Task: estimate the r2SCAN on r2SCAN+rVV10 geometries result for a C atom (in C2H7O2Si; bonded to 3 H and O) of the adsorbed product of the step O-SiMe(OMe)2* + H2O → O-SiMe(OH)(OMe)* + MeOH (earlier: SiMe(OMe)3 binds at O-H and loses OMe as MeOH) on amorphous SiO2 with 4.1 OH per nm² (coverage 0.69 per nm²) (remark: one small patch, and a learned potential made the glass; the surface is metastable, as it has a lower form; the product may have lower forms).
Answer: Bader charge on C in the ground state 0.51 e, QTAIM charge of C in the presence of the core hole, including the hole's charge -0.54 e and adsorbate Bader electron gain in the core-hole state (overstates charge transfer) 0.06

Task: estimate the r2SCAN on r2SCAN+rVV10 geometries result for a C atom (bonded to 2 C and N) of intact adsorbed aniline on clean Cu2O(111) slab (at a coverage of 0.81/nm²) (remark: another termination may be more stable; the surface is metastable, as it has a lower form; includes a rearrangement of the slab; less sure, as electrons probably drifted into a level that the hole pulls down).
Answer: QTAIM charge of C in the presence of the core hole, including the hole's charge -0.89 e and adsorbate Bader electron gain in the core-hole state (overstates charge transfer) 0.25